{"formula": "cesium pentazolate", "sg": "I4cm", "xc": "r²SCAN", "formation energy [eV/atom]": -0.02}